Simulation summary

formula & symmetry & system & method & remark & result \\
\hline
monoclinic Sc$_2$YAlO$_6$ & Cm & - & PBE & doubtful & mean electron mass 1.61 m_e \\
YRu2P2 & I4/mmm & -1% uniaxial strain along [001] & PBE & - & density of states within about 0.2 eV of the Fermi level 0.376 states/eV per atom; energy relative to the unstrained cell 1.014 meV/atom; uniaxial stress, positive in tension -2.114 GPa \\
Si5GeN8 & Pm & +3% biaxial strain in the (001) plane & GLLB-SC & - & hole mass (harmonic mean over directions) 1.252 m_e \\
orthorhombic Nb$_3$WO$_8$ & Cmmm & - & r²SCAN & - & longest distance from O to its first shell of neighbours 2.107 Å \\